First-principles data

At the DFT-r2SCAN level, Y3SbO7 (P-1, #2) shows a conduction-band effective mass at 11° from the c axis of 0.57 m0, an effective electron mass at 24° to the b* axis of 0.71 m0 and a CB effective mass me* at 13° from the a* direction of 0.75 m0. At the DFT-r2SCAN level, Ta2V4Ga3N3 (C2/c) shows a nearest-neighbour V–N distance of 2.02 angstrom, a nearest-neighbour Ta–N distance of 2.13 angstrom and a nearest-neighbour V–Ga distance of 2.68 angstrom. At the r²SCAN+U+rVV10 level, Cs3KCr2Br9 (P-3m1) shows a volume of 32.9 Å^3/atom. At the r²SCAN+rVV10 level, Cd3(TeO3)2Br2 (C2/m, #12) shows a splitting of the top two valence bands of 0.24 eV. At the r²SCAN shifted to the HSE06 gap level, K3CaV2O8 (C2/m, #12) shows an index of refraction for b-polarized light (589 nm) of 1.86, a n (λ = 589 nm, E at 17° to c) of 1.86 and a real part of the refractive index at 589 nm with the electric field 23° off the a axis of 2.39. According to DFT-r2SCAN, V6WMn2 (C2/m, #12) has an electric field gradient Vzz at W of -3.77 ×10²¹ V/m², an EFG asymmetry (W) of 0.68, an electric field gradient Vzz at Mn of 1.33 ×10²¹ V/m², an EFG asymmetry (Mn) of 0.76, a magnitude of e²qQ/h at the Mn site of 10.6 MHz and a highest Mn NQR frequency of 2.93 MHz. According to DFT-r2SCAN, Pd2Ag3Au4 (C2/m, #12) has a volume-normalised absorption cross-section of a small spherical particle in water over 400–700 nm of 25 μm²/μm³ and a volume-normalised absorption cross-section of a small spherical particle in water over 700–1350 nm of 5.3 μm²/μm³. According to r²SCAN with spin–orbit coupling, K3Sc3HfSe8 (R-3m) has a hole-band spin splitting of 0.00 meV, a k-linear spin-splitting coefficient of the valence band of 0.00 eV Å, a SOC-induced conduction-band spin splitting of 0.00 meV and a conduction-band spin-splitting coefficient α of 0.00 eV Å. At the r²SCAN+rVV10 level, TaNiTe2 (Pmna, #53) shows an interband imaginary permittivity ε″ at 3 eV of 11 and an interband imaginary permittivity ε″ at 5 eV of 9.8. At the DFT-r2SCAN level, rock-salt NbC shows a n(Nb 4d) per atom summed over filled states of 3.9, a n(C 2p) per atom summed over filled states of 3.3 and an occupied C 2p band center relative to the Fermi level of -4.54 eV. As measured, GdPS (Pnma) has a density of 6.03 g/cm³ (single crystal, X-ray density, X-ray diffraction). At the DFT-r2SCAN level, GdPS (Pnma, #62) shows an energy above the ground-state hull of 0.0 meV/atom, a cohesive energy (E_coh) of 5.24 eV per atom and a crystal density of 5.93 g cm⁻³. According to r²SCAN+rVV10 shifted to the HSE06 gap, C14H14O2S2 (C2/c) has a n (λ = 589 nm, E at 42° to c) of 1.65, an index of refraction for b-polarized light (589 nm) of 1.96 and a real part of the refractive index at 589 nm with the electric field 15° off the a axis of 2.10. According to DFT-r2SCAN, La5CoIn (P4/mmm) has a n(In 5s) per atom summed over filled states of 1.2, an occupied In 5s band center relative to the Fermi level of -5.27 eV, a n(In 5p) per atom summed over filled states of 2.2 and an occupied In 5p band center relative to the Fermi level of -1.27 eV. According to DFT-r2SCAN, NdPtSn (P-62m) has a stiffness matrix element C11 of 177 GPa, a stiffness matrix element C12 of 65.2 GPa, a stiffness matrix element C13 of 84.8 GPa, a stiffness matrix element C33 of 165 GPa and a stiffness matrix element C44 of 59.2 GPa. According to DFT-r2SCAN, PdAu2Zn2 (R-3m, #166) has a nearest-neighbour Au–Zn distance of 2.62 angstrom and a nearest-neighbour Pd–Zn distance of 2.66 angstrom. According to r²SCAN+rVV10 shifted to the HSE06 gap, Ag2AsPSe4 (P1, #1) has a RI (long-wavelength limit) of 2.86, a clamped-ion dielectric permittivity ε(∞) of 8.17, a refractive index at 589 nm of 3.30, a zero-frequency electronic birefringence Δn(0) of 0.298, a double refraction for 589 nm light of 0.490 and a direct optical absorption onset E_onset at 1 μm⁻¹ of 2.35 eV.